DFT results

At the revTPSS level, AlIn2P3 in I-4m2 shows a volume of 23.9 Å³/atom. At the PBEsol level, α-gallium(III) oxide in R-3c (same cell size and shape as V2O3) shows a calculated band gap of 2.80 eV. In experiments on unstrained Ga2O3 (α, corundum, R-3c), the band gap is 5.1 eV. At the PET-MAD-S 1.6 (machine-learned potential) level, Mg2O6SiTi in R3 shows a volume of 9.4 Å³/atom. At the rVV10 level, Pt2Si3C3Sn2 in P3m1 shows a volume of 15.5 Å³/atom. At the HSE06 level, B1 zinc(II) oxide shows a calculated band gap of 2.67 eV. As measured, ZnO (wurtzite, P63mc) has a band gap of 3.37 eV (bulk). According to PET-OMAD-S (machine-learned potential), Ti3Al (trititanium aluminide) in P63/mmc has an energy of formation of -0.28 eV/atom. As measured, it has a formation enthalpy of -101.2 kJ/mol, or -0.26222 eV/atom (from fcc Al and alpha-Ti). At the BLYP level, Ti3P-type SiTa3 (remark: doubtful: it includes the strain energy of another functional's geometry) shows an energy of formation of -0.27 eV/atom. In experiments on it, the formation enthalpy is -36.9 kcal/mol (298 K). At the mBJ level, ordered Ba0.5Sr0.5HfO3 in Amm2 ((001) plane strained biaxially by +2%) shows a calculated band gap of 4.95 eV.